{"formula": "the reaction MoO2Cl2* → MoOCl2* + O* on Mo(110) precovered with 5.3 H per nm²", "case": "1.12 nm² cell", "xc": "harmonic transition-state theory on r2SCAN+rVV10//rev-vdW-DF2", "remark": "the same calculation in rev-vdW-DF2 missed its lab check on clean surfaces' barriers; it may split as it lands; may be too fast, as any rise to the separated fragments isn't counted", "lg(k_fwd/s⁻¹) at 200 °C": 9.9, "lg(k_fwd/s⁻¹) at 300 °C": 10.5, "lg(k_fwd/s⁻¹) at 400 °C": 10.9}
{"formula": "surface reaction H2(ad) → 2 H(ad) on Ru(10-15) with coadsorbed C2H5 (5.9 nm⁻²)", "case": "slab area 1.35 × 10⁻¹⁴ cm² per cell", "xc": "harmonic transition-state theory on optB88-vdW//rev-vdW-DF2", "remark": "the same calculation in rev-vdW-DF2 missed its lab check on clean surfaces' barriers; the layer rearranges into a lower form than its reference; it may split as it lands; the barrier may be too high, as the path starts above the reactants' lowest state; counts from the reactant's rearranged layer; the top may be too high, as its layer is in a higher form than the reactant's; the search may have missed a lower arrangement of the layer", "lg(k_fwd/s⁻¹) at 200 °C": 7.5, "lg(k_fwd/s⁻¹) at 300 °C": 8.5, "lg(k_fwd/s⁻¹) at 400 °C": 9.2}